Computed values

Formula, Space group, Case, Method, Result
O5 Sr2 Zn3, "Amm2, orthorhombic", -, HSE, calculated min. direct gap 3.50 eV; calculated band gap in the presence of spin-orbit coupling 3.49 eV; D_calc 5.12 g/cm^3; ΔE vs. competing phases 91 meV atom⁻¹
Mg1 Pd2 Si1, "Pnma, orthorhombic", -, r²SCAN+rVV10, formation energy -0.66 eV atom⁻¹
defect chalcopyrite Hg2SnSe4, "I-4, tetragonal", temperature: 300, HSE, "largest principal value of the lattice thermal conductivity tensor at room temperature (HSE06, phonon BTE) 1.35 W/(m K); mean lattice contribution to the thermal conductivity at room temperature with all elements monoisotopic (Boltzmann equation, HSE06) 1.30 W/(m K); τ_4ph⁻¹/τ_tot⁻¹ for heat-carrying phonons at room temperature (HSE06, Boltzmann equation) 16.8 %; HSE06 BTE mean free path Λ_50 at 50% thermal conductivity accumulation at room temperature 88.7 nm; lattice thermal conductivity along the a axis at room temperature from the Boltzmann transport equation with HSE06 1.35 W/(m K); κ_ph,b (300 K, HSE06 BTE) 1.35 W/(m K)"
Fe1 O4 Sb1, "Cmmm, orthorhombic", -, r²SCAN+U, lowest Γ-point optical vibrational wavenumber 134 1/cm
Hf1 O4 V1, "Cmmm, orthorhombic", -, "r²SCAN with the gap of HSE06, with independent particles", "k (film, λ = 248 nm) 0.97; film refractive index at 248 nm 3.06"
Al2 Mo1 O6, "P42/mnm, tetragonal", -, r²SCAN, reflectance at a wavelength of 58.4 nm from time-dependent density functional theory 20.57 %; reflectance at a wavelength of 30.4 nm from time-dependent density functional theory 0.70 %; inverse absorption coefficient α⁻¹ at 58.4 nm from time-dependent density functional theory 5.3 nm; inverse absorption coefficient α⁻¹ at 30.4 nm from time-dependent density functional theory 16.5 nm
Mg2 Zn17, "R-3m, rhombohedral", -, r²SCAN, D_calc 6.66 g/cm^3; ΔE vs. competing phases 39 meV atom⁻¹; cohesion energy 1.51 eV atom⁻¹; total density of states (TDOS) at E_F 0.26 per eV per atom
Mo4 W1, "C2/m, monoclinic", -, r²SCAN, "ħω_p (r²SCAN) 8.05 eV; r2SCAN square-wire resistivity ρ (w = 8 nm, T = 300 K) 12.3 μΩ·cm; phonon contribution to the resistivity at 77 K (Ziman formula, r2SCAN meta-GGA) 0.64 μΩ·cm; Drude relaxation time at room temperature (r2SCAN) 13.0 fs; temperature coefficient of the phonon-limited resistivity at room temperature in r2SCAN 0.380 % per K; resistivity anisotropy ρ_max/ρ_min (r2SCAN) 1.10"